Computed values

| Formula | Symmetry | Functional | B0 [GPa] |
|---|---|---|---|
| BaMg4Pd2 | P42/mnm | r2SCAN | 51 |
| MgHg2S3 | Imm2 | r2SCAN+rVV10 | 61 |
| Mo2Si | I4/mcm | r2SCAN | 260 |
| AuV5 | P-3c1, no. 165 | r2SCAN | 159 |